Simulation summary

Formula, Symmetry, System, Theory, Average distance between the defect Li atom and 4 neighboring N atoms [Å]
wurtzite GaN, P63mc, "Li on Ga's site next to Sn on Ga's site, charge -1, Cs symmetry", HSE06 at r²SCAN's lattice, 2.027